First-principles data

crystal & symmetry & theory & result \\
\hline
orthorhombic FePd6Au5 & Cmmm & DFT (r2SCAN) & abs(m_spin) on Fe (SOC) 3.64 μB; abs(m_spin) on Pd (SOC) 0.17 μB; net spin moment μS from a spin-orbit calculation 4.66 μB per formula unit \\
cubic Hf3PTe3 & I4132 & DFT (r2SCAN) & E_f -1.09 eV/atom \\